## monoclinic zirconium dioxide, Hf-F pair (Hf_{Zr}–F_{O}), charge 0, spin 1/2, on the O site with 3 Zr at a mean 2.09 Å, about C1 symmetry, nucleus: Zr with 7 O at 2.07 to 2.26 Å, 3.39 Å from the atom with the most spin
DD-PBE0 on HSE06 geometries results
remark: hardly checked against measurements for such a metal; much of the isotropic part may be the PAW potential's error; the isotropic part is numerically unsure by about 3 MHz; the orbital term is left out, and may be large; the isotropic part lacks core polarization
isotropic ⁹¹Zr hyperfine coupling a: -5.61 MHz